Computed values

DFT-PBEsol gives trigonal PbCd<sub>2</sub>STe<sub>2</sub> [P3m1] (remark: doubtful) a one-third of the trace of the high-frequency dielectric tensor of 9.212 and an orientationally averaged refractive index in the long-wavelength limit of 3.035.

DD-PBE0 predicts that triclinic GePb<sub>2</sub>Si<sub>2</sub>C<sub>4</sub>Sn [P1] (-0.5% strain applied along the [001] axis) has a theoretical band-gap energy of 1.01 eV.